* Zr<sub>3</sub>HfO<sub>8</sub> in Pm: MACE-MPA-0 (machine-learned potential) energy of formation -3.47 eV per atom
* Sn<sub>4</sub>Ir<sub>4</sub>Zr<sub>3</sub>Hf in Pm: r²SCAN energy of formation -0.66 eV per atom
* Ag2Cu3In in Cm: optB88-vdW (remark: doubtful: it includes the strain energy of another functional's geometry) energy of formation 0.11 eV per atom
* MgHf4InN2 in P-6m2: GGA-PBEsol energy of formation -1.03 eV per atom